{"compound": "monoclinic KAuO₂ (potassium aurate)", "space_group": "C2/c, No. 15", "system": "share: 20", "method": "HSE06 with 20% exact exchange", "Eg (HSE06, α = 20%) [eV]": 3.05}